DFT-PBEsol predicts that Co4Fe5Mn [P4/mmm] has a computed energy gap of 0.00 eV. HSE06@PBE gives AlGaIn4S3Se3 [Cm] (+2% biaxial strain in the (001) plane) a computed energy gap of 1.60 eV. DFT-PBEsol predicts that ordered PbHf0.5Zr0.5O3 [P4/mmm] has a computed energy gap of 2.35 eV. DFT-PBE gives GeInSe4Y [I-4m2] (on the lattice of GeBiInSe4) a computed energy gap of 0.00 eV. GW (G0W0@PBE) predicts that BiCuO2 [P3m1] has a computed energy gap of 1.41 eV. DFT-PBEsol predicts that Hf4TiN5 [I4/mmm] (+0.5% biaxial strain in the (001) plane) has a computed energy gap of 0.00 eV. LAK gives C2HfTa [P4/mmm] a computed energy gap of 0.00 eV. DFT-PBEsol predicts that hafnium germanate [Cmmm] has a computed energy gap of 1.58 eV.